| Compound | Case | Functional | Remark | Result |
|---|---|---|---|---|
| elementary step cyclo[C(CHCH2)CCHCHCH]* + O* -> cyclo[C(CHCH2)CCCHCH]* + OH* on the Ru(10-15) surface | - | rev-vdW-DF2 | not checked against measurements | energy of reaction with all species adsorbed separately 0.43 eV |
| CH2CHCC(a) → CHCHCC(a) + H(a) on the Mo(111) facet | - | optB88-vdW//rev-vdW-DF2 | not checked against measurements | energy of reaction with all species adsorbed separately -0.25 eV |
| amorphous SiO2 with 4.1 OH per nm², carrying the product of O-H* + Mo(PhEt)2 → O-Mo(PhEt)(PhEt·H)* | reaction Mo(PhEt)(PhEt·H)* + H2 → Mo(PhEt·H)(H2)* + PhEt (with the co-reactant's H-H bond parted), cell footprint 1.45 nm² | HSE06-D3(BJ)//r²SCAN+rVV10 | not checked against measurements; one patch of a glass that a learned potential made; the precursor's own reaction is doubtful; the slab has a lower form | reaction energy from the separated reactants to the separated products, with the surface annealed 1.43 eV |
| conversion of surface-bound IrF6 and AlH2 into surface-bound IrF5 and AlH2F on Ir(111) | - | rev-vdW-DF2 | this method puts whole depositions too far uphill; a bond is so stretched that an adsorbate may be little more than its pieces | energy of reaction with all species adsorbed separately -3.14 eV |
| cyclo[CH2CH2CH2CH2CH2CH2CHCH]* → cyclo[CH2CH2CH2CHCH2CH2CHCH]* + H* on Rh(211) | - | RPBE//rev-vdW-DF2 | not checked against measurements | energy of reaction with all species adsorbed separately 0.77 eV |
| H loss from SiH2I2* to form SiHI2* and H* on the Si-terminated (112) facet of tetragonal-phase MoSi2 already carrying 16.9 Si adatoms per nm² | 1.24 nm² of surface per periodic cell | RPBE//rev-vdW-DF2 | not checked against measurements; the surface itself rearranges; the layer rearranges into a lower form than its reference; the layer has a lower arrangement that the search missed | energy of reaction with all species adsorbed separately -1.20 eV |